Computed values

Formula & Space group & System & Theory & Remark & Result \\
\hline
monoclinic hafnium oxide & No. 14 & S substituting for O ($\mathrm{S_{O}}$), +4 charge state, on the oxygen site with 3 hafnium neighbors between 2.04 and 2.14 Å & r²SCAN & metastable, as the same atoms form a lower defect & Bader charge of O (one atom 2.7 Å from the defect's centre) -1.30 e; Bader charge of Hf (one atom 2.7 Å from the defect's centre) 2.60 e; Bader charge of O (mean over 2 atoms 2.8 Å from the defect's centre) -1.35 e; Bader charge of O (one atom 2.9 Å from the defect's centre) -1.31 e; Bader charge of O (one atom 3.1 Å from the defect's centre) -1.33 e; Bader charge of Hf (one atom 3.1 Å from the defect's centre) 2.62 e \\
clean (0001) surface of hexagonal La$_2$O$_3$ & - & O atom (bonded to H and C, and to La of the surface; donating an H bond to O) of intact adsorbed iPrOH, at a coverage of 0.83/nm² & r²SCAN on r²SCAN+rVV10 geometries & - & Bader charge of O (ground state) -1.25 e \\
monoclinic zirconia & - & Ta-Ge pair ($\mathrm{Ta_{Zr}}$–$\mathrm{Ge_{Zr}}$), charge -1, atom: O with 1 Ta at 2.07 Å and 2 Zr at 2.15 to 2.17 Å, 2.1 Å from the defect & r²SCAN & - & Bader charge of O (ground state) -1.29 e; change in the Bader charge of O (from the perfect crystal) 0.07 e \\
low quartz (silica) & - & Na-Mg pair ($\mathrm{Na_{i}}$–$\mathrm{Mg_{Si}}$), net charge -1 e & r²SCAN & - & Bader charge of O (one atom 1.6 Å from the defect's centre) -1.61 e; Bader charge of O (one atom 1.7 Å from the defect's centre) -1.60 e; Bader charge of O (one atom 1.9 Å from the defect's centre) -1.60 e; Bader charge of Si (one atom 2.8 Å from the defect's centre) 3.23 e; Bader charge of O (one atom 2.9 Å from the defect's centre) -1.64 e; Bader charge of Si (one atom 2.9 Å from the defect's centre) 3.23 e \\
clean In$_{0.5}$Ga$_{0.5}$As(110) surface & - & O atom (bonded to O, and to Ga of the surface) of intact adsorbed O3, at a coverage of 0.69/nm² & r²SCAN on r²SCAN+rVV10 geometries & the alloy is an ordered stand-in; at best metastable, as a reacted form is lower; less sure, as electrons probably drifted into a level that the hole pulls down & Bader charge of O (with the core hole, counting its charge) -0.33 e; adsorbate's gain of Bader electrons with the core hole (which overstates the charge transfer) 0.51 \\
β-gallium oxide & - & Ga-Mg pair ($\mathrm{Ga_{i}}$–$\mathrm{Mg_{Ga}}$), charge 0, on the Ga site with 6 O at 1.94 to 2.08 Å, atom: O with 3 Ga at 1.91 to 1.93 Å and 1 Mg at 2.23 Å, 2.2 Å from the defect & r²SCAN & - & Bader charge of O (ground state) -1.33 e; change in the Bader charge of O (from the perfect crystal) -0.02 e \\
corundum (alumina) & - & vacancy-Hf pair ($\mathrm{V_{Al}}$–$\mathrm{Hf_{Al}}$), net charge -2 e & r²SCAN & - & Bader charge of O (one atom 2.7 Å from the defect's centre, the lower in value of 2 sorts there) -1.67 e; Bader charge of O (one atom 2.7 Å from the defect's centre, the higher in value of 2 sorts there) -1.58 e; Bader charge of O (one atom 3.0 Å from the defect's centre) -1.45 e; Bader charge of O (one atom 3.2 Å from the defect's centre) -1.64 e; Bader charge of O (one atom 3.5 Å from the defect's centre) -1.64 e; Bader charge of Al (one atom 3.9 Å from the defect's centre) 2.51 e \\
OH-terminated anatase TiO$_2$(001) (4.7 terminal OH nm⁻²) & - & surface O atom (bonded to H and 2 Ti, and to Ti of the adsorbate; 1.2 Å below the adsorbate-free surface's top heavy atom) beside the adsorbed product of the step O-Ti(OEt)3* + H2O → O-Ti(OH)(OEt)2* + EtOH (earlier: Ti(OEt)4 monomer binds at O-H and loses OEt as EtOH), at a coverage of 0.78/nm² & r²SCAN on r²SCAN+rVV10 geometries & the real surface's full reconstruction is left out; the product may have lower forms & Bader charge of O (ground state) -1.32 e; Bader charge of O (with the core hole, counting its charge) -1.03 e \\